Computed values

Crystal; Space group; Method; Result
Cs2GaBr5; I4mm, tetragonal; r2SCAN+rVV10; "average volume of cesium atoms by Bader partitioning 38.3 Å³; average volume of gallium atoms by Bader partitioning 12.1 Å³; average volume of bromine atoms by Bader partitioning 38.6 Å³"
Ti2MoAl2; C2/m; DFT-r2SCAN; "average volume of titanium atoms by Bader partitioning 11.9 Å³; average volume of molybdenum atoms by Bader partitioning 22.9 Å³; average volume of aluminum atoms by Bader partitioning 16.4 Å³"
Sb2Te3; Fdd2; r2SCAN+rVV10; "average volume of antimony atoms by Bader partitioning 26.7 Å³; average volume of tellurium atoms by Bader partitioning 37.9 Å³"
La3Ag2Ga; P-3m1, trigonal; DFT-r2SCAN; "average volume of lanthanum atoms by Bader partitioning 25.0 Å³; average volume of silver atoms by Bader partitioning 29.7 Å³; average volume of gallium atoms by Bader partitioning 30.9 Å³"
ScHf2Zn9; R-3m, rhombohedral; DFT-r2SCAN; "average volume of scandium atoms by Bader partitioning 12.9 Å³; average volume of hafnium atoms by Bader partitioning 16.7 Å³; average volume of zinc atoms by Bader partitioning 15.9 Å³"
Zn3(TeO3)2Cl2; C2/m, monoclinic; r2SCAN+rVV10; "average volume of zinc atoms by Bader partitioning 10.6 Å³; average volume of tellurium atoms by Bader partitioning 20.7 Å³; average volume of chlorine atoms by Bader partitioning 31.8 Å³; average volume of oxygen atoms by Bader partitioning 14.0 Å³"
Pd9ZnBi2; P4/mmm, tetragonal; DFT-r2SCAN; "average volume of palladium atoms by Bader partitioning 16.4 Å³; average volume of zinc atoms by Bader partitioning 11.7 Å³; average volume of bismuth atoms by Bader partitioning 18.4 Å³"
YMgAu6; C2/m, monoclinic; DFT-r2SCAN; "average volume of yttrium atoms by Bader partitioning 13.5 Å³; average volume of magnesium atoms by Bader partitioning 5.8 Å³; average volume of gold atoms by Bader partitioning 21.6 Å³"
La2PdPt4Al3; P-4m2, tetragonal; DFT-r2SCAN; "average volume of lanthanum atoms by Bader partitioning 20.7 Å³; average volume of palladium atoms by Bader partitioning 19.9 Å³; average volume of platinum atoms by Bader partitioning 27.4 Å³; average volume of aluminum atoms by Bader partitioning 7.8 Å³"
BaTaSe3; P21/c, monoclinic; r2SCAN+rVV10; "average volume of barium atoms by Bader partitioning 27.7 Å³; average volume of tantalum atoms by Bader partitioning 15.0 Å³; average volume of selenium atoms by Bader partitioning 31.6 Å³"
SrAu2P; I-4m2, tetragonal; DFT-r2SCAN; "average volume of strontium atoms by Bader partitioning 18.6 Å³; average volume of gold atoms by Bader partitioning 27.7 Å³; average volume of phosphorus atoms by Bader partitioning 18.1 Å³"
Mg2CuAu9; P4/mmm, tetragonal; DFT-r2SCAN; "average volume of magnesium atoms by Bader partitioning 5.6 Å³; average volume of copper atoms by Bader partitioning 11.7 Å³; average volume of gold atoms by Bader partitioning 20.0 Å³"
K2Pa2S5; Cmce; r2SCAN+rVV10; "average volume of potassium atoms by Bader partitioning 20.8 Å³; average volume of protactinium atoms by Bader partitioning 19.0 Å³; average volume of sulfur atoms by Bader partitioning 28.2 Å³"
CaHfCu4Al2; P-6m2, hexagonal; DFT-r2SCAN; "average volume of calcium atoms by Bader partitioning 13.7 Å³; average volume of hafnium atoms by Bader partitioning 14.1 Å³; average volume of copper atoms by Bader partitioning 20.1 Å³; average volume of aluminum atoms by Bader partitioning 11.7 Å³"
Mo3SeCl7; P3m1, trigonal; r2SCAN+U+rVV10; "average volume of molybdenum atoms by Bader partitioning 14.6 Å³; average volume of selenium atoms by Bader partitioning 29.5 Å³; average volume of chlorine atoms by Bader partitioning 28.1 Å³"
La2Pt3SnGe4; P-4m2, tetragonal; DFT-r2SCAN; "average volume of lanthanum atoms by Bader partitioning 21.8 Å³; average volume of platinum atoms by Bader partitioning 23.9 Å³; average volume of tin atoms by Bader partitioning 21.5 Å³; average volume of germanium atoms by Bader partitioning 16.9 Å³"
TlMnP3O9; Pnma, orthorhombic; r2SCAN+U; "average volume of thallium atoms by Bader partitioning 30.5 Å³; average volume of manganese atoms by Bader partitioning 10.0 Å³; average volume of phosphorus atoms by Bader partitioning 3.0 Å³; average volume of oxygen atoms by Bader partitioning 16.5 Å³"
Pb2Br3Cl; C2/m; r2SCAN+rVV10; "average volume of lead atoms by Bader partitioning 24.7 Å³; average volume of bromine atoms by Bader partitioning 39.0 Å³; average volume of chlorine atoms by Bader partitioning 29.5 Å³"
SrAg2GaSn; Imm2, orthorhombic; DFT-r2SCAN; "average volume of strontium atoms by Bader partitioning 20.2 Å³; average volume of silver atoms by Bader partitioning 24.4 Å³; average volume of gallium atoms by Bader partitioning 21.6 Å³; average volume of tin atoms by Bader partitioning 27.2 Å³"
AgPtO2; C2/m, monoclinic; DFT-r2SCAN; "average volume of silver atoms by Bader partitioning 18.0 Å³; average volume of platinum atoms by Bader partitioning 14.2 Å³; average volume of oxygen atoms by Bader partitioning 10.2 Å³"
SrNi; R-3m, rhombohedral; r2SCAN+rVV10; "average volume of strontium atoms by Bader partitioning 33.8 Å³; average volume of nickel atoms by Bader partitioning 22.5 Å³"
C15 dysprosium dialuminide; -; DFT-r2SCAN; "average volume of dysprosium atoms by Bader partitioning 18.4 Å³; average volume of aluminum atoms by Bader partitioning 20.8 Å³"
Ta3Fe5B2; P4/mbm, tetragonal; DFT-r2SCAN; "average volume of tantalum atoms by Bader partitioning 13.1 Å³; average volume of iron atoms by Bader partitioning 11.5 Å³; average volume of boron atoms by Bader partitioning 8.3 Å³"
Ca3Cu2Zn2Si4; Immm, orthorhombic; DFT-r2SCAN; "average volume of calcium atoms by Bader partitioning 13.7 Å³; average volume of copper atoms by Bader partitioning 15.2 Å³; average volume of zinc atoms by Bader partitioning 20.8 Å³; average volume of silicon atoms by Bader partitioning 23.2 Å³"